* unsupported (101) nanosheet comprising 6 cationic layers of t-Hf0.5Zr0.5O2 (P42/nmc), indexed on a 3.6 × 3.6 × 5.2 Å cell, Hf and Zr in alternate planes, bare, doped with 2 La for Hf and 1 O vacancy per 45 Å² cell, dopants in the second cation layer: r2SCAN+rVV10 (remark: not checked against measurements; the doped film is only metastable) mean CN_eff(La) 7.7, average La–ligand distance in the first coordination shell 2.425 Å, ⟨q_Bader⟩ of La 2.14 e, La–La nearest-neighbour separation 3.57 Å, d_min(La–V_O) 3.99 Å, mean per-bond change in bond vector at large distances from the dopants 0.05 Å
* a free-standing (100) film of 6 cation layers cut from polar orthorhombic (Pca21) HfO2, polar axis c, 1×2 cell, bare, doped with 1 La for Hf and 1 interstitial H per 51 Å² cell, dopants in the outermost cation layer: r2SCAN+rVV10 (remark: not checked against measurements; the doped film is only metastable) mean CN_eff(La) 3.8, average La–ligand distance in the first coordination shell 2.316 Å, ⟨q_Bader⟩ of La 2.19 e, minimum La–H distance 2.92 Å, mean per-bond change in bond vector at large distances from the dopants 0.01 Å